First-principles data

When a (110)-cut slab of Ir2Co (about 9 Å thick ({100} on the underlying cubic axes), with Fe for the outermost Co) is calculated with r2SCAN meta-GGA, the magnetic moment per atom is 0.80 μ_B/atom.

When the MoCo2Al(110) surface (space group P4/mmm) (7.6 Å film) is calculated with HISS, the E_vac − E_F is 4.54 eV.